Computed values

Crystal  System  Theory  Remark  Result
one Pt atom filling a single Al vacancy 4.2 Å beneath the Al/Ru-terminated (110) facet of RuAl  -  r2SCAN+rVV10 on rescaled rev-vdW-DF2 geometries  the same calculation in rev-vdW-DF2 missed its lab check on pure metals; the slab may have a lower magnetic state  substitutional energy of Pt at the Al site (μ_Pt and μ_Al from the pure solids) 1.90 eV
wurtzite Al0.75Sc0.25N with P on 4.17% of the anion sites  stress-free, one quasi-random Al36Sc12P2N46 cell  r2SCAN+rVV10  -  clamped static relative permittivity perpendicular to the c axis 9.59; static dielectric constant parallel to c at constant strain, ε∥^S 12.45
Ti in hcp Ru at the symmetric tilt grain boundary with boundary plane (101̄1) and rotation axis [12̄10]  solute at the Ru site with the most free volume, 1 atom per 0.66 nm²  r²SCAN  this method missed its lab check  segregation energy from substitutional solution in bulk ruthenium (negative when the solute is bound) -0.25 eV
amorphous In-Zn-O with In:Zn = 1:3  O atom (neighbours Zn at 2.03 Å (which has 4 O), In at 2.11 Å (5 O), Zn at 2.12 Å (4 O), Zn at 2.18 Å (5 O); 2.48 Å from the defect) at interstitial H (charge 0; as H on metal; nearest metals Zn at 1.9 Å, Zn at 2.2 Å, Zn at 2.7 Å, Zn at 2.7 Å and Zn at 2.9 Å)  HSE06 on r2SCAN geometries  a learned potential made the glass; this form is never the stable one in HSE06  ¹⁷O a_iso -24.5 MHz; smallest-magnitude principal value of the ¹⁷O hyperfine tensor -12.6 MHz; ¹⁷O hyperfine principal value (intermediate in magnitude) -13.0 MHz; oxygen-17 principal hyperfine parameter A of largest magnitude -47.8 MHz